compound	symmetry	case	method	remark	result
AlNiNd3S7	P6_3, No. 173	T = 300 K	r²SCAN	-	frequency below which heat is carried in 100 nm grains (50%) 45 cm-1; frequency below which heat is carried in 100 nm grains (90%) 111 cm-1
Pt2SeS	P-4m2, No. 115	holes	HSE06 with spin–orbit coupling	-	highest power factor over relaxation time (300 K) 32 ×10¹⁰ W/(m K² s); highest power factor over relaxation time (600 K) 76 ×10¹⁰ W/(m K² s); highest power factor over relaxation time (900 K) 110 ×10¹⁰ W/(m K² s)
CoTeO4	P21/c	at 600 K	r2SCAN+U	-	lattice thermal conductivity (a) 6.2 W/(m K); lattice thermal conductivity (b) 6.9 W/(m K); lattice thermal conductivity (c) 9.3 W/(m K)
As2S5 (arsenic pentasulfide)	Fdd2, No. 43	electron transport	r2SCAN with spin–orbit coupling	-	Seebeck coefficient at 900 K (doping 1e+18 per cm³) -709 μV/K; Seebeck coefficient at 900 K (doping 1e+19 per cm³) -511 μV/K; Seebeck coefficient at 900 K (doping 1e+20 per cm³) -314 μV/K; Seebeck coefficient at 900 K (doping 1e+21 per cm³) -126 μV/K
ZnCd3Te4	P-43m, No. 215	Cd 3d photoelectron line, reference: cadmium, in space group 194	r²SCAN	-	binding energy from the valence band top 404.64 eV; binding energy shift -0.56 eV; initial state part of the shift -1.35 eV; screening part of the shift 0.79 eV
TaLiTeO6	R3, No. 146	-	r²SCAN	without LO-TO splitting	highest zone-center phonon frequency 914 cm-1
La3BO3N2	Pnma, No. 62	-	HSE06	-	electronic permittivity 4.87; refractive index 2.21; birefringence 0.078; reflectance below the gap 0.142; electronic polarisability 17.5 Å³ per formula unit
MnNaAs	P4/nmm, No. 129	T = 300 K	r²SCAN	-	median free path (heat carriers) 19 nm; median speed (heat carriers) 2.2 km/s; median lifetime (heat carriers) 8.4 ps